Computed values

Q: What does r2SCAN meta-GGA give for LiPbBi (P4/nmm)?
A: The average volume per atom is 27.3 Å³ per atom.

Task: estimate the LAK result for hexagonal BaNi3Li2 (P6/mmm) (on the lattice of BaNi3Zn2).
Answer: net spin moment 0.04 μB/atom